* PbGeTeO<sub>6</sub> (P312, no. 149), (11-20) face, film thickness 5.1 Å: HISS+SOC ionization potential 8.3 eV
* CdInSbS (R3m), (11-20) surface, 11.0 Å film: HSEsol ionization potential 5.3 eV